* WTiIr2O8 in Cmm2, neutral oxygen vacancy defect (site 4 of 4), 24-atom cell: DFT-PBEsol density of states within about 0.4 eV of the Fermi level 0.121 states/eV per atom